Simulation summary

## cadmium zinc selenide CdZn₂Se₃ (P3m1, #156), under 4.5 GPa
hybrid DFT (HSE06) results
change in volume: -6.594 %

## Ca2Rh2Zn (Immm)
optB88-vdW results
density of states within about 0.2 eV of the Fermi level: 0.566 states/eV per atom

## calcium indium germanide CaInGe (P3m1, #156), fixed BaInGe cell
BLYP results
density of states within about 0.2 eV of the Fermi level: 0.551 states/eV per atom
mean Fermi velocity: 4.798 10⁵ m/s

## FeNbF6 (Fm-3m), -0.5% biaxial strain in the (001) plane
DFT (LDA) results
calculated band gap: 0.00 eV

## AgAuCaGeTe₄ (I4̄, #82)
r2SCAN0 results
calculated band gap: 1.80 eV

## MgZn₄SeTe₄ (Imm2, #44), ε = +2.4% along [001], all other strain components zero
DFT-PBEsol results
remark: doubtful
mean electronic relative permittivity: 8.108
long-wavelength refractive index (mean over directions): 2.848

## TaTi3C2N2 (P3m1)
DFT-PBEsol results
density of states within about 0.2 eV of the Fermi level: 0.361 states/eV per atom
shear modulus (Hill average): 167.7 GPa
Young's modulus (Hill average): 417.2 GPa
elastic constant C11: 500.5 GPa
elastic constant C12: 115.3 GPa
elastic constant C13: 151.3 GPa

## barium zirconium nitride BaZrN₂ (P4/nmm, #129), under 4 GPa
BLYP results
volume: 18.4 Å³/atom

## cesium silver zirconium sulfide Cs₂Ag₂ZrS₄ (C222, #21)
DFT (r2SCAN) results
calculated band gap: 2.55 eV

## SrMg₂AsSb (P3m1, #156), fixed CaMg₂AsSb cell
hybrid DFT (HSE06) results
calculated band gap: 1.48 eV

## titanium tantalum copper carbide TiTaCuC (R3m, #160)
TM results
volume: 13.3 Å³/atom

## Ti5Pd (Cmmm), +2% uniaxial strain along [100]
DFT (r2SCAN) results
volume: 16.5 Å³/atom

## SrPb5Te6 (C2/m), at 1.5 GPa
DFT-PBEsol results
remark: without LO-TO splitting
highest zone-center phonon: 134 cm-1

## barium lanthanum oxide BaLa₂O₂ (I4/mmm, #139), fixed BaY₂O₂ cell
MACE-MPA-0 (machine-learned potential) results
lowest optical phonon at the zone centre (negative if imaginary): 33.85 cm⁻¹

## TiMo7 (P4/mmm), -1% biaxial strain in the (001) plane
N12 results
volume: 15.2 Å³/atom

## V3Mo5 (P4/mmm)
DFT-PBEsol results
bulk modulus: 252 GPa

## zirconium hafnium niobium selenide Zr₂HfNbSe₈ (C2/m, #12)
DFT (r2SCAN) results
density of states within about 0.4 eV of the Fermi level: 0.338 states/eV per atom

## Mg-Lu-Cu compound MgLuCu₂ (Fm3̄m, #225)
HISS results
volume: 18.0 Å³/atom

## InGa₃PSb₃ (P3m1, #156)
r2SCAN+SOC results
volume: 28.2 Å³/atom

## MnNi5 (P4/mmm)
DFT-PBEsol results
remark: not the ground state
formation energy: 0.01 eV/atom

## HfSeTe (P3m1, #156), under 4.5 GPa
r2SCAN+rVV10 results
volume: 25.2 Å³/atom

## WTiS₂Se₂ (R3m, #160), fixed WSnS₂Se₂ cell
rVV10 results
remark: without LO-TO splitting
highest zone-center phonon: 361 cm-1

## AgBS2 (C2/m)
HISS results
density of states within about 0.2 eV of the Fermi level: 0.216 states/eV per atom

## Cs₄TlICl₄ (I4/m, #87)
DFT-PBEsol results
formation energy: -1.74 eV/atom

## WMn2Si (Fm-3m)
mBEEF results
density of states within about 0.2 eV of the Fermi level: 0.351 states/eV per atom
mean Fermi velocity: 2.127 10⁵ m/s

## V-Al-Zn compound V₆AlZn (Pm3̄, #200)
AM05 results
remark: doubtful: it includes the strain energy of another functional's geometry
formation energy: -0.05 eV/atom

## Zr4Si2CN (P-3m1), on the lattice of Ti4Si2CN
DFT-PBEsol results
density of states within about 0.2 eV of the Fermi level: 0.305 states/eV per atom

## Al₆N₅As (P31m, #157)
PET-OMat-S (machine-learned potential) results
remark: without LO-TO splitting
highest zone-center phonon: 694 cm-1

## Mg-In compound Mg₅In (R32, #155)
PET-MAD-S 1.6 (machine-learned potential) results
volume: 22.5 Å³/atom

## Pt-Cu-Al compound PtCu₂Al (P2/m, #10)
r2SCAN+SOC results
volume: 13.1 Å³/atom

## In₄As₂NP (Cm, #8), ε = +3% along [001], all other strain components zero
HISS+SOC results
energy relative to the unstrained cell: 8.296 meV/atom
uniaxial stress, positive in tension: 3.658 GPa

## Ba₂Cd₂Au₄ZnCu (C222, #21)
r2SCAN+SOC results
volume: 23.9 Å³/atom